First-principles data

trigonal Hf₃ZrS₈ [P3̄m1, No. 164], neutral vacant S site (site 2 of 4), supercell size: 36 atoms by r2SCAN (remark: doubtful: the moment doesn't fit the electron count, so bands are partly filled on this k-mesh) -> net spin moment of the cell 1.485 μB, largest spin moment on one atom 0.276 μB
InYAl2N4 [P-42m], neutral Y vacancy, 32-atom cell by PBE -> net spin moment of the cell 3 μB
tetragonal Sr₂MnO₄ [I4/mmm, No. 139], Cr-on-Mn substitution, sublattice concentration 1/4 by LDA -> net spin moment of the cell 1 μB, largest spin moment on one atom 2.137 μB
hexagonal InGaS₂ [P6̄m2, No. 187], neutral H in an interstitial position, supercell size: 32 atoms by PBE+D3(BJ) (remark: doubtful) -> net spin moment of the cell 0.333 μB, largest spin moment on one atom 0.047 μB
In2GaP3 [P3m1], Si substituting for P (site 5 of 6), 16.7% Si by vdW-DF2 (remark: doubtful) -> net spin moment of the cell 0.084 μB, largest spin moment on one atom 0.052 μB
Mg2GeSiN4 [Pc], neutral Mg vacancy (site 2 of 2), 32-atom cell by PBE -> net spin moment of the cell 2 μB, largest spin moment on one atom 0.333 μB
trigonal Zn₆S₅Te [P3m1, No. 156], Cl-on-S substitution (site 4 of 5), sublattice concentration 1/20 by LDA (remark: doubtful) -> net spin moment of the cell 0.114 μB, largest spin moment on one atom 0.014 μB
monoclinic HfSi₂N₄ [Pm, No. 6], Ga-on-Si substitution (site 4 of 4), 12.5% Ga-doped by LDA (remark: doubtful: the moment doesn't fit the electron count, so bands are partly filled on this k-mesh) -> net spin moment of the cell 0.684 μB, largest spin moment on one atom 0.126 μB
InAl2N3 [Cmc21], C substituting for N (3-fold site), 5.56% C by optB86b-vdW -> net spin moment of the cell 0.999 μB, largest spin moment on one atom 0.268 μB
SnGe3Si2N8 [Pm], neutral Ge vacancy (site 3 of 3), 28-atom cell by AM05 (remark: doubtful: the moment doesn't fit the electron count, so bands are partly filled on this k-mesh) -> net spin moment of the cell 3.682 μB, largest spin moment on one atom 0.667 μB
rhombohedral Ge₃Si₃N₈ [R3, No. 146], neutral N self-interstitial, supercell size: 28 atoms by PBE+D3 -> net spin moment of the cell 1 μB, largest spin moment on one atom 0.164 μB
wurtzite ZnS [P6₃mc, No. 186], Al-on-Zn substitution, sublattice concentration 1/18 by LDA (remark: doubtful) -> net spin moment of the cell 0.003 μB, largest spin moment on one atom 0.000 μB